DFT results

amorphous InGaZnO4 (cooled at 270 K/ps), metal with a share of the trapped electrons at an O vacancy holding one H (charge -1; with two electrons trapped on metals) by LAK ΔSCF on r2SCAN geometries (remark: not checked against measurements; a learned potential made the glass; without the cell's charged background, about 0.2 eV higher per unit of positive charge; most sites may ionize in a larger cell; some sites aren't minima in HSE06; most sites include a lasting rearrangement of the glass; most sites are probably less stable than at charge +1) -> In 3d core-level shift (CLS) averaged over 25 In sites and referenced to the mean In binding energy in the defect-free film -0.38 eV, lowest shift in In 3d core-electron binding energy (ΔCEBE) among 25 indium sites, measured from the indium mean in the defect-free film -1.00 eV, highest In 3d core-level shift among 25 In sites, relative to the mean In 3d binding energy of the defect-free film 0.41 eV, mean In 3d core-level binding-energy shift over the 9 sites bonded to 3 O (relative to the In mean in the defect-free film) -0.37 eV, mean In 3d core-level binding-energy shift over the 8 sites bonded to 4 O (relative to the In mean in the defect-free film) -0.46 eV, mean In 3d core-level binding-energy shift over the 6 sites bonded to 5 O (relative to the In mean in the defect-free film) -0.45 eV